SevenNet-0 (machine-learned potential) predicts that ordered InP0.375As0.625 [Amm2, no. 38] (Amm2 atomic arrangement with 54% mixed pairs) has an energy relative to the Amm2 order with 42% unlike pairs of -0.016 meV/atom.